Simulation summary

* TaNbO4(001) slab (space group C2/m), terminated by O over Ta: r2SCAN directionally averaged tensile surface stress 0.5 N/m
* MgNb2O6 (space group Pbcn), (010) surface, ending in 6 O over Mg: r2SCAN directionally averaged tensile surface stress 0.9 N/m
* MgZr2(10-11) slab (space group R-3m), terminated by Zr over Mg: r2SCAN directionally averaged tensile surface stress 0.7 N/m
* HgCdTeSe(11-20) slab (space group R3m), terminated by HgCdTeSe over HgCdTeSe: r²SCAN+rVV10 directionally averaged tensile surface stress 0.4 N/m
* GdIr2(110) slab (space group Fd-3m), terminated by a half-occupied layer of Ir over GdIr: r2SCAN directionally averaged tensile surface stress 1.7 N/m
* skutterudite IrAs3(100) slab, terminated by a half-occupied layer of As over As and Ir: r2SCAN directionally averaged tensile surface stress 1.6 N/m
* Rb2PaF7(10-1) slab (space group C2/c), terminated by F over Rb: r2SCAN directionally averaged tensile surface stress 0.1 N/m
* Mg(VO)2(PO4)2 (space group P21/c), (010) surface, ending in half a plane of O over V: r²SCAN+U directionally averaged tensile surface stress 1.3 N/m
* CeYb3S6(10-3) slab (space group P21/m), terminated by S over 2 S: r²SCAN+rVV10 directionally averaged tensile surface stress 1.1 N/m
* BaLaSi2(021) slab (space group Cmcm), terminated by La over Si: r2SCAN directionally averaged tensile surface stress 1.2 N/m
* Cs3Tl2Cl9(01-12) slab (space group R-3c), terminated by a half-occupied layer of Cl over Cs: r²SCAN+rVV10 directionally averaged tensile surface stress 0.2 N/m
* Sc3Ni4Ge4 (space group Immm), (100) surface, ending in Sc3Ni4Ge4 over Sc3Ni4Ge4: r2SCAN directionally averaged tensile surface stress 1.8 N/m
* CsCl-type BaSe(111) slab, terminated by a half-occupied layer of Se over Ba: r²SCAN+rVV10 directionally averaged tensile surface stress 0.6 N/m
* ErMgPd (space group P-62m), (10-10) surface, ending in Er over Pd: r2SCAN directionally averaged tensile surface stress 0.6 N/m
* Co2N(010) slab (space group Pnnm), terminated by a half-occupied layer of N over Co: r2SCAN directionally averaged tensile surface stress 0.5 N/m
* Dy2Pd2In(110) slab (space group P4/mbm), terminated by a half-occupied layer of In over Dy: r2SCAN directionally averaged tensile surface stress 1.1 N/m